Calculated properties

- Y$_3$RuAl$_3$Sn$_2$ (P31m): r2SCAN meta-GGA unit-cell edge length a 7.232 Å, length of lattice vector c 4.363 Å
- Pt7Ag6 (R-3m): vdW-DF-cx density of electronic states g(E) within roughly 0.4 eV on either side of the Fermi level 0.520 states/eV per atom